Computed values

At the r2SCAN + T-matrix and Boltzmann transport level, tin on the carbon site in 4H-CSi (4H, C(h) site, neutral defect, directionally averaged) (remark: this method missed its lab check) shows a lattice contribution to the thermal conductivity at 300 K with 1 × 10¹⁷ defects per cm³ of 422 W/(m·K), a lattice thermal conductivity at 300 K for a defect concentration of 1 × 10¹⁸ cm⁻³ of 389 W/(m·K), a lattice thermal conductivity (LTC) with 1 × 10^19 defects/cm^3 at T = 300 K of 297 W/(m·K) and a lattice thermal conductivity κ_L (300 K, 1e20 defects/cm³) of 145 W/(m·K).